Simulation summary

According to transition-state theory on optB88-vdW//r2SCAN+rVV10 (no better than guessing on published processes), the initial uptake of bis(ethylcyclopentadienyl)ruthenium after the inhibitor N,N-dimethylaniline (100 Pa; a layer with a one-molecule gap in each cell wherever it stays) on clean TiN(100) versus NH2/NH-terminated amorphous Si3N4 (4.3 and 4.3 nm⁻², respectively) (precursor partial pressure 10 Pa) (remark: r2SCAN+rVV10 missed its lab check on sticking probabilities; first steps on ideal surfaces, not a film's selectivity; one patch of a glass that a learned potential made; the limits are for a further step that takes 1 s or no time; the slab has a lower form; this approach missed its lab check on selectivity) has a lower limit of log10 of the uptake rate on TiN(100) over that on Si3N4 (150 °C) of 14.2, a lower limit of log10 of the uptake rate on TiN(100) over that on Si3N4 (250 °C) of 11.6, a lower limit of log10 of the uptake rate on TiN(100) over that on Si3N4 (350 °C) of 9.8, a upper limit of log10 of the uptake rate on TiN(100) over that on Si3N4 (150 °C) of 17.1, a upper limit of log10 of the uptake rate on TiN(100) over that on Si3N4 (250 °C) of 13.9 and a upper limit of log10 of the uptake rate on TiN(100) over that on Si3N4 (350 °C) of 11.8.